First-principles data

CsNa2H3 (No. 71) | DFT-r2SCAN | energy of formation: -0.27 eV per atom
Ca5Cu2In (No. 69), neutral Vac_In defect, 32-atom supercell, referenced to the pure elements | DFT-PBEsol | defect formation energy: 1.73 eV
Ta3Si (I-4), (100) surface, 10.2 Å film | DFT-r2SCAN | mean distance to the nearest neighbour: 2.575 Å | distance between the film's outermost nuclei: 9.677 Å | shortest distance between two atoms: 2.497 Å
B-Nb2O5 (C2/c), Ca substituting for Nb, 1 in 8 | r²SCAN50 | calculated gap between filled and empty levels: 5.880 eV | net spin moment of the cell: 3 μB | largest spin moment on one atom: 0.970 μB